Relaxed structures from a DFT study of these cases:
- an O vacancy with added 2 H near the interface of amorphous HfO2 on amorphous InGa3Zn2O8
- an O vacancy near the interface of amorphous HfO2 on amorphous InGa3Zn2O8

They can include metastable forms and reference structures, such as a clean host or a free molecule. Learned potentials proposed many of the starting structures, and made any amorphous part.

A periodic cell (Ga30H2Hf40In10O159Zn20, charge +2), relaxed in r2SCAN:
261
Lattice="11 0 0 0 11 0 0 0 25.96" pbc="T T T"
O 6.305 8.4 0.009
Ga 0.869 4.848 0.21
O 0.619 1.321 0.352
Ga 1.819 9.355 0.548
O 4.513 5.746 0.731
O 4.276 10.992 0.657
O 0.586 8.014 0.792
O 10.274 5.832 0.947
O 3.459 8.466 0.911
Zn 4.763 1.89 0.992
In 9.719 2.445 1.079
O 7.694 9.963 1.343
Zn 7.276 0.859 1.733
O 1.835 5.508 1.695
O 7.183 5.884 1.714
Zn 7.092 7.98 1.794
In 9.784 9.831 1.836
O 1.025 10.362 1.924
Ga 1.393 1.298 2.106
O 6.215 2.625 2.144
Zn 5.721 4.582 2.087
Ga 4.501 9.779 2.092
O 3.149 2.026 2.171
Ga 0.506 6.781 2.275
O 9.066 7.791 2.327
O 0.583 3.037 2.357
O 9.333 0.874 2.467
O 8.887 3.729 2.54
Ga 8.901 5.611 2.525
In 3.462 6.777 2.46
Zn 2.639 3.842 2.69
O 5.233 8.084 2.849
O 5.765 0.062 2.986
O 1.698 7.866 3.169
O 4.245 4.907 3.369
O 3.338 10.169 3.473
Zn 7.557 2.873 3.622
O 10.59 5.797 3.561
Zn 4.047 1.015 3.693
Ga 1.497 9.676 3.723
Ga 0.171 4.069 3.865
O 1.168 0.766 4.05
O 10.307 9.655 3.997
O 8.177 6.061 4.283
In 10.085 0.809 4.494
In 9.072 7.954 4.486
Ga 6.75 10.652 4.463
O 1.901 4.26 4.558
Ga 5.462 7.886 4.693
O 7.111 8.889 4.682
O 8.023 0.979 4.93
O 3.472 6.91 4.861
O 10.218 2.974 5.001
O 6.62 3.554 5.109
Ga 3.465 5.059 5.141
O 3.694 1.956 5.272
Ga 7.213 5.198 5.538
O 1.628 9.365 5.595
O 5.894 6.443 5.707
O 5.887 0.239 5.984
In 1.909 1.23 6
Ga 2.761 8.054 6.088
Zn 5.066 2.905 6.154
O 4.577 8.707 6.327
O 9.733 7.916 6.465
O 10.816 0.339 6.565
Ga 7.459 1.125 6.748
Zn 0.011 9.336 6.668
Ga 10.429 3.413 6.76
O 4.094 4.55 6.812
Ga 4.743 10.39 7.103
O 1.049 2.678 7.258
O 7.933 5.202 7.268
O 10.533 5.159 7.254
O 3.043 0.031 7.407
Zn 5.646 7.261 7.385
O 6.31 2.326 7.572
O 9.094 2.329 7.566
Ga 9.13 6.606 7.603
O 2.045 7.468 7.687
O 8.303 10.786 7.803
Ga 9.927 0.648 8.206
Zn 0.946 5.91 8.186
O 7.39 7.654 8.239
O 5.756 10.391 8.635
In 7.691 3.61 8.651
Ga 4.231 4.696 8.719
O 0.399 9.809 8.668
O 4.557 6.682 8.877
Ga 7.447 9.433 8.85
Ga 2.198 10.349 8.893
Zn 1.711 2.703 8.959
O 3.747 2.905 9.065
Zn 5.479 1.519 9.155
O 10.206 6.868 9.208
Ga 2.857 7.417 9.415
O 2.377 5.488 9.527
O 6.019 4.634 9.569
O 3.441 9.197 9.634
O 1.909 0.792 9.957
Ga 10.711 8.639 9.973
O 9.933 1.028 10.056
O 7.177 2.041 10.088
In 6.384 6.667 10.112
O 8.949 9.326 10.101
O 8.874 4.136 10.435
O 6.439 8.849 10.511
O 1.338 7.797 10.602
Ga 9.586 5.828 10.691
Ga 4.882 9.927 10.659
O 4.789 0.757 10.765
O 1.243 3.177 10.769
Ga 8.314 0.922 10.992
In 3.266 2.139 11.04
Zn 0.477 0.318 11.112
O 8.185 6.843 11.188
Ga 1.902 4.92 11.313
Zn 7.301 3.483 11.512
O 3.58 4.113 11.667
O 0.026 5.259 11.676
Ga 7.999 8.783 11.678
O 5.208 6.664 11.86
O 0.011 9.525 11.85
In 10.411 3.032 12.061
O 7.771 10.668 12.218
O 4.634 9.521 12.444
O 8.349 2.098 12.502
Ga 4.89 5.027 12.467
Ga 1.083 7.995 12.486
H 6.203 4.024 12.614
H 3.977 0.641 12.797
O 0.158 1.168 12.844
O 2.095 6.277 12.81
O 3.166 1.163 12.902
Zn 5.762 8.045 13.133
O 10.601 7.313 13.422
O 7.648 8.247 13.397
Zn 10.271 10.351 13.444
O 1.202 3.503 13.515
O 9.585 4.196 13.67
Hf 0.226 5.38 13.853
Zn 3.687 9.743 14.006
Hf 7.42 0.795 14.071
O 2.055 8.547 14.067
O 4.332 5.235 14.242
Hf 1.703 1.708 14.255
Zn 8.989 7.477 14.559
Hf 3.096 6.833 14.672
O 5.721 1.933 14.779
O 8.856 10.639 14.776
O 4.798 8.026 14.867
O 0.392 10.653 15.027
O 6.929 4.692 15.235
O 6.096 10.513 15.199
O 8.528 2.089 15.299
Hf 5.124 3.755 15.349
O 1.631 5.609 15.345
O 2.992 10.895 15.35
O 3.187 2.723 15.549
Hf 8.756 4.12 15.58
O 9.988 5.836 15.555
O 0.642 1.932 15.926
Hf 9.941 0.825 16.122
O 7.958 7.786 16.192
Hf 1.402 9.377 16.207
Hf 4.686 0.642 16.284
Hf 6.17 8.768 16.366
O 2.633 7.675 16.555
O 10.879 8.034 16.717
O 10.95 4.017 17.021
Hf 0.55 6.079 17.031
Hf 1.849 2.979 17.244
O 5.236 4.063 17.259
O 4.714 9.824 17.423
O 5.421 7.227 17.547
O 10.068 10.362 17.529
O 8.319 4.372 17.556
O 6.021 1.224 17.68
Hf 9.057 8.492 17.817
O 3.498 1.783 17.915
O 9.495 1.826 17.882
O 7.348 9.651 17.941
O 2.095 10.073 17.878
O 2.129 4.872 17.993
Hf 6.749 5.647 17.976
Hf 3.591 8.11 18.404
O 1.038 1.747 18.66
Hf 9.981 3.659 18.824
O 8.12 6.881 18.775
Hf 5.251 2.801 18.916
O 10.667 5.787 18.855
O 1.634 7.573 19.036
Hf 6.555 0.047 19.349
Hf 10.166 0.472 19.265
Hf 2.696 0.463 19.369
O 6.067 4.76 19.561
O 3.81 6.455 19.647
O 10.076 8.409 19.581
O 6.965 2.12 19.857
Hf 1.761 5.669 19.91
O 4.687 0.946 20.015
O 3.461 9.46 20
O 8.454 10.817 20.142
O 0.679 3.945 20.246
O 8.76 4.529 20.156
O 0.82 10.735 20.198
O 9.861 2.115 20.467
O 4.141 3.442 20.473
Hf 9.425 6.462 20.466
Hf 0.859 8.748 20.581
O 6.213 9.8 20.974
O 2.369 1.609 21.134
Hf 4.699 5.339 21.23
O 0.368 6.759 21.288
Hf 7.628 3.309 21.363
O 8.087 7.687 21.372
Hf 0.572 2.369 21.512
O 2.629 5.584 21.736
Hf 4.401 9.059 21.855
Hf 8.153 9.63 21.866
O 5.305 7.196 22.006
O 10.298 9.471 21.969
Hf 4.193 2.028 22.067
O 6.597 4.905 22.053
O 2.313 8.424 22.075
O 9.094 5.613 22.412
O 6.213 2.161 22.519
O 4.218 10.968 22.518
O 4.216 3.998 22.933
O 8.688 2.819 22.997
Hf 7.239 6.671 22.966
O 0.467 3.515 23.118
Hf 1.645 6.763 23.093
O 0.437 0.96 23.208
O 7.24 8.707 23.526
O 8.71 10.768 23.522
Hf 10.71 10.178 23.787
Hf 9.634 4.41 23.929
O 3.168 1.717 24.023
O 0.348 8.209 23.961
O 4.282 8.923 24.006
Hf 7.092 2.198 24.432
O 3.119 6.374 24.399
O 0.325 5.795 24.515
O 5.811 5.981 24.484
Hf 3.921 10.855 24.559
O 6.064 0.305 24.677
Hf 1.259 2.198 24.654
O 8.536 6.485 24.692
Hf 4.139 4.497 24.831
O 1.904 10.284 24.935
O 8.037 3.898 25.141
Hf 7.511 9.984 25.178
O 5.413 3.003 25.411
Hf 10.211 7.364 25.402
Hf 4.651 7.474 25.368
O 10.684 3.496 25.527
O 2.33 3.828 25.486
O 9.628 9.412 25.534
Zn 7.209 5.482 25.824
O 8.194 1.241 25.89

A periodic cell (Ga30H2Hf40In10O159Zn20, charge +2), relaxed in r2SCAN:
261
Lattice="11 0 0 0 11 0 0 0 25.96" pbc="T T T"
O 6.312 8.398 0.001
Ga 0.856 4.846 0.224
O 0.624 1.326 0.355
Ga 1.819 9.351 0.548
O 4.513 5.742 0.724
O 4.281 10.99 0.651
O 0.597 8 0.778
O 3.464 8.467 0.908
Zn 4.764 1.891 0.989
O 10.263 5.83 0.956
In 9.712 2.448 1.08
O 7.691 9.971 1.332
Zn 7.27 0.863 1.723
O 1.834 5.509 1.7
O 7.184 5.884 1.709
Zn 7.095 7.984 1.792
In 9.781 9.843 1.835
O 1.022 10.36 1.918
Ga 1.395 1.302 2.109
O 6.221 2.621 2.138
Zn 5.734 4.579 2.107
Ga 4.505 9.778 2.09
O 3.151 2.029 2.164
Ga 0.506 6.785 2.277
O 9.073 7.806 2.312
O 0.583 3.044 2.356
O 9.332 0.88 2.465
O 8.886 3.725 2.548
Ga 8.902 5.606 2.522
In 3.463 6.776 2.467
Zn 2.644 3.841 2.696
O 5.235 8.083 2.849
O 5.766 0.062 2.983
O 1.7 7.872 3.161
O 4.249 4.905 3.367
O 3.338 10.175 3.462
Zn 7.561 2.856 3.629
O 10.591 5.801 3.565
Zn 4.052 1.017 3.69
Ga 1.501 9.68 3.724
Ga 0.179 4.075 3.871
O 1.178 0.772 4.042
O 10.313 9.663 3.994
O 8.169 6.076 4.264
In 10.094 0.818 4.495
In 9.079 7.959 4.476
Ga 6.754 10.657 4.46
O 1.909 4.255 4.564
Ga 5.468 7.887 4.695
O 7.118 8.893 4.672
O 8.028 0.987 4.925
O 3.473 6.899 4.857
O 10.246 2.978 5.019
O 6.612 3.573 5.088
Ga 3.475 5.051 5.151
O 3.704 1.977 5.256
Ga 7.223 5.206 5.53
O 1.642 9.358 5.591
O 5.9 6.446 5.711
O 5.896 0.238 5.982
In 1.92 1.257 5.994
Ga 2.762 8.037 6.093
Zn 5.083 2.904 6.155
O 4.579 8.702 6.319
O 9.751 7.916 6.447
O 10.833 0.349 6.542
Zn 0.018 9.345 6.648
Ga 7.481 1.108 6.755
Ga 10.461 3.407 6.784
O 4.097 4.537 6.824
Ga 4.746 10.384 7.098
O 7.966 5.201 7.245
O 1.07 2.661 7.306
O 10.556 5.152 7.286
O 3.055 0.059 7.394
Zn 5.664 7.265 7.393
O 6.34 2.327 7.558
O 9.121 2.319 7.57
Ga 9.158 6.611 7.595
O 2.047 7.444 7.683
O 8.342 10.777 7.8
Ga 9.971 0.639 8.21
Zn 0.965 5.888 8.236
O 7.424 7.646 8.232
In 7.724 3.615 8.636
O 5.792 10.373 8.605
Ga 4.252 4.694 8.739
O 0.391 9.865 8.653
Ga 7.478 9.425 8.839
O 4.576 6.675 8.877
Ga 2.205 10.369 8.878
Zn 1.784 2.696 8.998
Zn 5.502 1.531 9.14
O 3.795 2.899 9.109
O 10.224 6.911 9.2
Ga 2.869 7.413 9.409
O 6.058 4.637 9.548
O 3.471 9.194 9.521
O 2.398 5.492 9.572
O 1.976 0.785 9.993
Ga 10.734 8.69 9.98
O 9.958 1.045 10.065
O 7.204 2.055 10.07
In 6.403 6.657 10.119
O 8.967 9.354 10.127
O 8.912 4.16 10.426
O 6.46 8.836 10.485
O 1.362 7.872 10.584
Ga 4.894 9.898 10.585
O 4.86 0.715 10.735
Ga 9.611 5.869 10.672
O 1.259 3.172 10.788
Ga 8.326 0.926 10.983
Zn 0.518 0.41 11.144
In 3.364 2.082 11.113
O 8.203 6.857 11.204
Ga 1.942 4.891 11.385
Zn 7.314 3.478 11.496
O 3.643 4.101 11.673
O 0.045 5.314 11.662
Ga 7.984 8.787 11.675
O 5.226 6.664 11.857
O 0.074 9.607 11.852
In 10.39 3.087 11.987
O 7.704 10.687 12.2
O 4.475 9.354 12.306
O 8.389 2.1 12.481
Ga 4.939 5.031 12.48
Ga 1.154 8.065 12.478
H 6.329 4.165 12.586
O 2.138 6.364 12.79
O 0.199 1.264 12.887
O 3.269 1.291 13.021
Zn 5.699 8.079 13.13
O 1.321 3.734 13.401
O 10.614 7.406 13.378
O 7.602 8.299 13.398
Zn 10.314 10.395 13.438
Zn 3.583 10.355 13.529
O 9.684 4.179 13.684
H 4.81 1.75 13.754
Hf 0.239 5.496 13.831
Hf 7.388 0.741 14.042
Hf 1.774 1.994 14.148
O 2.113 8.629 14.083
O 5.625 2.103 14.205
O 4.346 5.241 14.26
Zn 9.009 7.55 14.504
Hf 3.18 6.942 14.657
O 8.829 10.617 14.744
O 4.954 7.931 14.922
O 6.944 4.584 15.136
O 0.285 10.524 15.091
O 2.986 10.908 15.23
O 8.456 2.059 15.281
O 1.648 5.745 15.323
O 5.971 10.632 15.31
Hf 5.104 3.777 15.354
Hf 8.776 4.097 15.538
O 9.984 5.877 15.532
O 3.152 2.872 15.558
O 0.643 1.913 15.839
Hf 9.935 0.81 16.089
Hf 1.535 9.418 16.093
O 8.047 7.838 16.158
Hf 6.267 8.756 16.32
O 2.783 7.735 16.571
Hf 4.339 0.3 16.683
O 10.988 8.073 16.738
O 10.929 4.019 16.974
Hf 0.541 6.096 16.999
Hf 1.791 2.991 17.218
O 5.303 4.087 17.269
O 8.331 4.388 17.518
O 10.086 10.394 17.549
O 5.906 1.211 17.637
O 5.531 7.197 17.554
O 4.885 9.672 17.687
O 2.421 10.368 17.655
Hf 9.141 8.511 17.806
O 3.443 1.844 17.948
O 9.479 1.845 17.851
O 7.443 9.679 17.909
O 2.106 4.868 17.971
Hf 6.786 5.628 18.059
Hf 3.678 7.999 18.44
O 0.983 1.794 18.678
Hf 9.968 3.677 18.8
O 10.678 5.785 18.84
O 8.166 6.904 18.762
Hf 5.235 2.792 18.899
O 1.678 7.57 19.011
Hf 6.535 0.005 19.299
Hf 10.13 0.506 19.252
Hf 2.633 0.523 19.439
O 6.087 4.704 19.624
O 3.842 6.37 19.631
O 10.121 8.397 19.584
O 6.938 2.08 19.82
Hf 1.756 5.651 19.898
O 4.631 0.92 20.003
O 3.338 9.422 20.015
O 8.738 4.55 20.127
O 0.809 10.692 20.087
O 8.433 10.819 20.133
O 0.651 3.964 20.259
O 9.807 2.148 20.47
O 4.126 3.419 20.48
Hf 9.446 6.481 20.456
Hf 0.924 8.734 20.575
O 6.188 9.785 20.937
O 2.304 1.64 21.184
Hf 7.615 3.293 21.322
Hf 4.704 5.301 21.272
O 0.395 6.76 21.268
O 8.088 7.695 21.355
Hf 0.507 2.416 21.544
O 2.629 5.585 21.729
Hf 8.155 9.636 21.847
Hf 4.382 9.056 21.853
O 10.312 9.501 21.948
O 5.299 7.19 21.983
Hf 4.178 2.026 22.078
O 6.612 4.891 22.085
O 2.311 8.415 22.125
O 9.118 5.637 22.398
O 6.202 2.155 22.494
O 4.19 10.966 22.509
O 4.209 3.991 22.946
O 8.677 2.845 22.977
Hf 7.247 6.676 22.953
O 0.46 3.556 23.136
Hf 1.629 6.744 23.102
O 0.408 0.984 23.219
O 7.244 8.709 23.513
O 8.705 10.769 23.509
Hf 10.703 10.178 23.776
Hf 9.61 4.435 23.938
O 0.314 8.197 23.945
O 3.16 1.713 24.033
O 4.298 8.925 23.997
Hf 7.088 2.202 24.416
O 3.116 6.375 24.396
O 0.317 5.799 24.536
O 5.808 5.989 24.474
Hf 3.914 10.852 24.561
O 6.057 0.308 24.657
Hf 1.252 2.206 24.662
O 8.537 6.462 24.682
Hf 4.134 4.502 24.853
O 1.9 10.271 24.928
O 8.024 3.893 25.146
Hf 7.507 9.991 25.168
O 5.409 3 25.404
Hf 10.199 7.372 25.41
Hf 4.653 7.478 25.364
O 10.669 3.497 25.527
O 2.323 3.832 25.493
O 9.624 9.419 25.528
Zn 7.191 5.481 25.82
O 8.187 1.241 25.872

A periodic cell (Ga30H2Hf40In10O159Zn20, charge +2), relaxed in r2SCAN:
261
Lattice="11 0 0 0 11 0 0 0 25.96" pbc="T T T"
O 6.305 8.381 0.008
Ga 0.847 4.838 0.226
O 0.607 1.321 0.361
Ga 1.813 9.347 0.553
O 4.501 5.743 0.725
O 4.29 10.992 0.661
O 0.611 7.977 0.765
O 3.462 8.47 0.915
Zn 4.755 1.898 0.998
O 10.255 5.824 0.954
In 9.693 2.451 1.086
O 7.671 9.966 1.345
Zn 7.254 0.86 1.747
O 1.828 5.512 1.697
O 7.182 5.891 1.722
Zn 7.092 7.986 1.804
In 9.765 9.855 1.844
O 1.002 10.355 1.917
Ga 1.379 1.309 2.111
O 6.205 2.626 2.148
Zn 5.732 4.587 2.136
Ga 4.509 9.786 2.104
O 3.139 2.038 2.171
Ga 0.495 6.783 2.275
O 9.08 7.811 2.322
O 0.571 3.052 2.357
O 9.313 0.886 2.478
In 3.453 6.794 2.461
O 8.871 3.729 2.553
Ga 8.892 5.607 2.551
Zn 2.641 3.857 2.691
O 5.237 8.092 2.857
O 5.763 0.07 3.032
O 1.682 7.872 3.176
O 4.236 4.942 3.374
O 3.318 10.182 3.454
Zn 7.556 2.86 3.642
O 10.585 5.799 3.564
Zn 4.036 1.023 3.69
Ga 1.48 9.687 3.72
Ga 0.181 4.079 3.88
O 1.159 0.783 4.035
O 10.307 9.684 4.006
O 8.174 6.092 4.299
In 10.081 0.836 4.513
In 9.079 7.979 4.487
Ga 6.754 10.686 4.519
O 1.915 4.278 4.555
Ga 5.481 7.892 4.701
O 7.12 8.915 4.687
O 8.021 1.041 4.944
O 3.489 6.954 4.878
O 10.241 2.99 5.028
O 6.568 3.644 5.038
Ga 3.461 5.101 5.151
O 3.71 1.927 5.293
Ga 7.246 5.218 5.59
O 1.645 9.424 5.599
O 5.909 6.462 5.74
In 1.904 1.213 5.995
O 5.955 0.256 6.075
Zn 5.078 2.94 6.119
Ga 2.791 8.12 6.098
O 4.604 8.765 6.33
O 9.777 7.944 6.447
O 10.817 0.378 6.586
Zn 0.013 9.393 6.676
Ga 7.529 1.202 6.8
Ga 10.469 3.434 6.793
O 4.047 4.549 6.824
Ga 4.765 10.43 7.145
O 10.647 5.2 7.193
O 1.09 2.672 7.274
O 8.024 5.189 7.294
O 3.065 0.071 7.435
Zn 5.72 7.347 7.389
O 6.361 2.447 7.516
O 9.135 2.356 7.593
Ga 9.222 6.597 7.561
O 2.09 7.555 7.708
O 8.36 10.803 7.808
Zn 1.034 5.951 8.169
O 7.437 7.717 8.246
Ga 9.954 0.713 8.286
Ga 4.291 4.739 8.703
O 0.439 9.899 8.68
O 5.715 10.472 8.736
In 7.721 3.596 8.817
Zn 1.913 2.687 8.903
O 4.619 6.799 8.869
Ga 7.547 9.483 8.878
Ga 2.225 10.404 8.924
Zn 5.501 1.611 9.08
O 10.296 6.91 9.148
O 3.884 2.891 9.155
Ga 2.936 7.479 9.416
O 6.039 4.725 9.466
O 2.501 5.527 9.497
O 3.47 9.279 9.713
O 7.302 1.76 9.847
O 2.021 0.843 10.01
Ga 10.812 8.682 9.967
In 6.422 6.708 10.115
O 9.06 9.301 10.095
O 10.011 1.146 10.163
O 9.139 4.099 10.317
O 6.582 8.933 10.531
Ga 9.65 5.849 10.575
O 1.409 7.817 10.582
Ga 4.988 9.919 10.626
O 1.387 3.282 10.677
O 4.964 0.88 10.927
Ga 8.326 1.05 11.121
Zn 0.581 0.398 11.211
In 3.277 2.189 11.191
O 8.242 6.809 11.161
Ga 2.009 5.02 11.294
H 5.713 1.165 11.479
O 0.105 5.369 11.595
In 10.53 3.149 11.712
O 3.653 4.162 11.726
Ga 8.138 8.754 11.681
O 5.151 6.822 11.818
O 0.142 9.599 11.841
H 6.356 4.4 12.094
O 8.246 10.634 12.335
Ga 4.968 5.157 12.448
O 4.803 9.666 12.442
Ga 1.155 8.079 12.477
O 7.534 1.988 12.612
O 2.791 1.02 12.827
O 10.909 1.355 12.83
O 2.136 6.338 12.779
Zn 7.611 3.874 12.999
Zn 5.759 8.148 13.182
O 1.169 3.651 13.376
O 9.493 4.172 13.448
O 10.639 7.409 13.394
O 7.674 8.214 13.368
Zn 10.11 10.429 13.36
Zn 3.441 10.288 13.543
Hf 0.198 5.462 13.742
O 2.22 8.639 13.98
Hf 1.601 1.902 14.145
Hf 7.337 0.697 14.218
O 4.394 5.227 14.224
Hf 3.168 6.887 14.634
Zn 9.023 7.555 14.579
O 5.595 1.81 14.907
O 7.008 4.31 14.882
O 4.947 7.834 14.928
O 8.767 10.52 14.949
O 0.306 10.57 14.954
O 8.567 2.022 15.266
Hf 5.051 3.683 15.345
O 1.591 5.697 15.255
O 6.038 10.389 15.255
O 9.954 5.792 15.427
O 2.978 10.867 15.359
O 3.047 2.877 15.455
Hf 8.86 4.027 15.65
O 0.603 1.883 15.891
Hf 9.933 0.723 16.123
Hf 1.499 9.421 16.087
O 7.96 7.691 16.225
Hf 4.652 0.481 16.34
Hf 6.18 8.663 16.396
O 2.666 7.688 16.521
O 10.881 8.021 16.66
O 10.852 4.003 16.94
Hf 0.523 6.08 16.953
Hf 1.802 2.956 17.189
O 5.321 4.075 17.218
O 8.213 4.41 17.459
O 4.734 9.742 17.516
O 5.405 7.185 17.632
O 10.063 10.341 17.59
O 5.999 1.185 17.7
O 3.468 1.79 17.845
Hf 9.088 8.479 17.812
O 2.095 10.103 17.822
O 9.471 1.833 17.878
O 2.057 4.851 17.937
O 7.369 9.616 17.956
Hf 6.722 5.668 18.101
Hf 3.558 8.088 18.409
O 1.001 1.773 18.651
Hf 10.004 3.649 18.846
O 10.64 5.766 18.806
O 8.114 6.896 18.817
Hf 5.229 2.771 18.901
O 1.606 7.563 19.009
Hf 6.525 0.002 19.341
Hf 2.643 0.467 19.343
Hf 10.115 0.482 19.28
O 6.016 4.715 19.617
O 3.757 6.409 19.644
O 10.075 8.381 19.586
O 6.919 2.099 19.868
Hf 1.731 5.663 19.881
O 4.63 0.919 19.984
O 3.359 9.438 20.016
O 8.697 4.517 20.074
O 0.633 3.942 20.242
O 0.785 10.734 20.17
O 8.419 10.814 20.163
O 9.825 2.132 20.487
O 4.101 3.407 20.461
Hf 9.421 6.448 20.457
Hf 0.867 8.747 20.571
O 6.177 9.765 20.972
O 2.327 1.6 21.135
Hf 4.648 5.302 21.257
O 0.358 6.748 21.265
Hf 7.605 3.3 21.363
O 8.094 7.668 21.388
Hf 0.543 2.361 21.536
O 2.579 5.549 21.726
Hf 4.364 9.042 21.861
Hf 8.135 9.612 21.872
O 5.274 7.173 21.994
O 10.289 9.473 21.959
Hf 4.163 2.008 22.061
O 6.566 4.883 22.071
O 2.286 8.4 22.095
O 9.069 5.546 22.366
O 6.186 2.153 22.512
O 4.188 10.954 22.514
O 4.181 3.98 22.936
O 8.657 2.807 23.008
Hf 7.218 6.648 22.957
O 0.453 3.515 23.126
Hf 1.615 6.734 23.094
O 0.413 0.955 23.215
O 7.224 8.687 23.529
O 8.698 10.746 23.525
Hf 10.695 10.162 23.785
Hf 9.602 4.408 23.942
O 3.147 1.703 24.024
O 0.31 8.187 23.952
O 4.274 8.916 24.004
Hf 7.071 2.188 24.432
O 3.109 6.367 24.384
O 0.303 5.781 24.522
O 5.802 5.972 24.485
Hf 3.911 10.848 24.564
O 6.051 0.291 24.659
Hf 1.243 2.193 24.663
O 8.54 6.436 24.659
Hf 4.121 4.492 24.842
O 1.895 10.273 24.938
O 8.016 3.882 25.161
Hf 7.495 9.976 25.181
O 5.392 2.993 25.405
Hf 10.192 7.357 25.413
Hf 4.643 7.466 25.37
O 10.663 3.486 25.529
O 2.312 3.822 25.493
O 9.615 9.401 25.544
Zn 7.194 5.476 25.833
O 8.171 1.229 25.89
